DFT results

Crystal  Case  Theory  Remark  Highest harmonic vibrational frequency of H [cm-1]  Bader atomic charge of H [e]
V_O filled by one H in amorphous In-Ga-O, In:Ga = 2:1  H bound to Ga/In at 1.65/2.18 Å, q = +1, no O closer to H than the one at 2.38 Å  r2SCAN meta-GGA  a learned potential made the glass; this method's wavenumbers just missed their lab check  1578  -0.44